{"formula": "TiSiO4", "sg": "F-43m", "case": "on the lattice of GeSiO4", "xc": "r2SCAN meta-GGA", "remark": "doubtful", "hole mass (harmonic mean over directions) [m_e]": 1.591}